Within PET-OMat-S (machine-learned potential), GaIn$_{2}$Co$_{6}$Sc$_{3}$ (space group C2/m) is found to have an E$_{f}$ of -0.26 eV/atom.

KSeO4 (space group P-1) was studied in MACE-MPA-0 (machine-learned potential), where its lowest zone-center optical phonon frequency (negative if imaginary) equals 44.29 cm⁻¹.

Within r2SCAN, HgCd$_{3}$Sb$_{4}$AsP$_{3}$ (space group Cm) is found to have a mean As–neighbor distance (6 nearest neighbors) of 2.824 Å and a mean P–neighbor distance (6 nearest neighbors) of 2.768 Å.

Mo$_{2}$SSe$_{2}$Te (space group Pm) (biaxially strained by +2% in the (001) plane) was studied in HSE06+D3 (remark: without LO-TO splitting), where its ω$_{max}$(Γ) equals 411 cm⁻¹.

ScPdGaAl4 (space group P4/mmm) was studied in r2SCAN, where its e-ph resistivity at 300 K (I ∥ ab) equals 10.75 micro-ohm cm, its e-ph resistivity at 300 K (I ∥ c) equals 24.43 micro-ohm cm, its electron-phonon coupling parameter equals 0.313 and its electron MFP at 300 K equals 12.23 nm.

VNi2Si3 (space group P-4m2) was studied in HSE06, where its N(E) within ~0.2 eV of E$_{F}$ equals 0.420 states/eV per atom, its G$_{Hill}$ equals 55.43 GPa, its Young's modulus (Voigt–Reuss–Hill average) equals 151.0 GPa, its c$_{11}$ equals 308.9 GPa, its c$_{12}$ equals 103.8 GPa and its c$_{13}$ equals 138.9 GPa.

Within PET-OMAD-S (machine-learned potential), Pb$_{2}$BeMgP$_{4}$ (space group I-4) (remark: without LO-TO splitting) is found to have an ω$_{max}$(Γ) of 555 cm⁻¹.

Within PBEsol, BiAgLi$_{2}$S$_{4}$ (space group I-42m) is found to have an electron effective mass m* of 0.29 m_0.